Relaxed structures from a DFT study of the aqueous cleavage of the B-O bond of B(OH)2-OSi(OH)3 (a cluster model of borosilicate glass) by OH⁻; no further explicit waters

They can include metastable forms and fragments. Learned potentials proposed many of the starting structures.

The reactants' complex (1 B, 6 H, 7 O and 1 Si atoms, charge -1, singlet), relaxed in B3LYP-D4 in a continuum of water:
15
pbc="F F F"
O -0.686 -0.418 -2.601
Si -0.437 -0.47 -0.969
O 1.023 -0.828 -0.471
O -1.641 -1.514 -0.528
O -0.849 1.044 -0.368
B -0.061 1.86 0.415
O -0.534 3.077 0.848
O 1.206 1.504 0.79
O 1.305 -2.532 1.543
H -0.071 0.12 -3.12
H 1.227 -1.991 2.343
H -1.63 -1.825 0.388
H -1.436 3.255 0.541
H 1.39 0.6 0.402
H 1.193 -1.882 0.787

The products' complex (1 B, 6 H, 7 O and 1 Si atoms, charge -1, singlet), relaxed in B3LYP-D4 in a continuum of water:
15
pbc="F F F"
O -2.527 1.208 -1.288
Si -1.458 1.053 -0.027
O -1.359 -0.568 0.385
O 0.009 1.565 -0.278
O -2.335 1.833 1.147
B 2.112 -1.164 -0.031
O 0.997 -1.903 0.279
O 3.295 -1.888 -0.059
O 2.134 0.168 -0.298
H -2.219 0.897 -2.152
H -2.178 -1.057 0.553
H 1.242 0.681 -0.274
H 0.149 -1.4 0.309
H 4.056 -1.333 -0.282
H -1.914 1.909 2.015

An intermediate (1 B, 6 H, 7 O and 1 Si atoms, charge -1, singlet), relaxed in B3LYP-D4 in a continuum of water:
15
pbc="F F F"
O 0.138 -2.314 1.787
Si 0.623 -1.021 0.896
O 0.85 0.309 1.841
O 2.065 -1.582 0.331
O -0.443 -0.649 -0.255
B -0.638 0.689 -0.902
O -1.815 0.627 -1.775
O 0.527 1.086 -1.701
O -0.79 1.67 0.207
H -0.717 -2.249 2.236
H 0.325 1.058 1.46
H 2.571 -0.991 -0.245
H -2.579 0.29 -1.286
H 0.625 0.503 -2.466
H -0.743 2.576 -0.128
